The reaction B-N + HF → B-F + H-N of one molecule with one B-N bond in amorphous sp²-BN (one site selected for a low-lying product, d(B–N) = 1.51 Å, ∠B–N–B = 105° and 135° involving this bond, attacked B with 3 N neighbors, leaving N with 3 B) was studied in r2SCAN on r2SCAN+rVV10 geometries (remark: the same calculation in r2SCAN+rVV10 missed its lab check on reaction energies; the glass is a bond-switching model; the molecule splits at another bond first), where its reaction energy (from the free gas and the empty glass, negative if favourable) equals -3.64 eV.

CH3C(CH2)(CH3)N* → CH3C(CH2)CH3* + N* on Mo(110) was studied in rev-vdW-DF2 (remark: this method missed its lab check), where its activation barrier from the adsorbed reactant equals 0.66 eV.

Within transition-state theory on r2SCAN+rVV10, the reaction Mo(CO)6 → Mo(CO)5* + CO* at a full inhibitor layer of ethanethiol (bound by EtSH → C2H5S* + ½ H2; 6.1 per nm²) on bare W(110) (1.48 nm² cell, gas at 10 Pa) (remark: not checked against measurements; the inhibitors move aside, over an unknown barrier; with estimated vibrations) is found to have a Arrhenius activation energy of the reaction from the adsorbed state (250 °C) of 2.27 eV, a log10 of the prefactor of the reaction from the adsorbed state in s⁻¹ (250 °C) of 10.0, a log10 of the rate constant of the reaction from the adsorbed state in s⁻¹ (250 °C) of -11.9, a log10 of the reverse rate constant in s⁻¹ (250 °C) of -6.7 and a log10 of the reaction probability per collision (250 °C) of -25.9.

Within HSE06 (partly with r2SCAN force constants) + Boltzmann transport (3- and 4-phonon and isotope scattering), wurtzite AlN (RTA, 300 K) is found to have a phonon frequency (below which 10% of the heat is carried) of 1.6 THz, a phonon frequency (below which 50% of the heat is carried) of 5.2 THz and a phonon frequency (below which 90% of the heat is carried) of 11 THz.